{"compound": "Hf4RuZn3", "space_group": "P4/mmm", "method": "HSEsol", "N(E) within ~0.2 eV of EF [states/eV per atom]": 0.206}
{"compound": "Cu5Co2", "space_group": "Immm, orthorhombic", "system": "(100) facet, 3.7 Å thick film", "method": "PBEsol", "N(E) within ~0.2 eV of EF [states/eV per atom]": 0.916, "largest on-site spin moment [Bohr magnetons]": 1.830}
{"compound": "Al5RhIr4", "space_group": "P4/mmm, tetragonal", "system": "(110) facet, 6.3 Å thick film", "method": "HSE06", "remark": "doubtful", "N(E) within ~0.2 eV of EF [states/eV per atom]": 0.266}
{"compound": "Ni2ScGe3", "space_group": "I4/mmm, tetragonal", "system": "(001) facet, 11.9 Å thick film", "method": "HSE06", "N(E) within ~0.2 eV of EF [states/eV per atom]": 0.489}
{"compound": "inverse Heusler CoFe2Ge", "system": "(110) facet, 6.0 Å thick film", "method": "r2SCAN+rVV10", "N(E) within ~0.2 eV of EF [states/eV per atom]": 0.781, "spin polarisation of the electronic states near the Fermi level [%]": -49.74, "largest on-site spin moment [Bohr magnetons]": 2.979}
{"compound": "NiNbZrP", "space_group": "P2_1/m, monoclinic", "system": "(010) facet, 8.9 Å thick film", "method": "HSE06", "N(E) within ~0.2 eV of EF [states/eV per atom]": 0.620}
{"compound": "CrCu8", "space_group": "I4/mmm", "system": "(001) surface, 5.4 Å film", "method": "r2SCAN", "remark": "doubtful", "N(E) within ~0.2 eV of EF [states/eV per atom]": 0.388}
{"compound": "GaScMg", "space_group": "P6_3/mmc, hexagonal", "system": "(10-10) facet, 12.3 Å thick film", "method": "HSE06", "remark": "doubtful", "N(E) within ~0.2 eV of EF [states/eV per atom]": 0.666}